Calculated properties

crystal & symmetry & case & theory & calculated band gap [eV] \\
\hline
VTaTe4 & P2/m & sheet, 2 layers & GGA-PBE & 0.00 \\
Au2PdIn & P4/mmm & - & LDA & 0.00 \\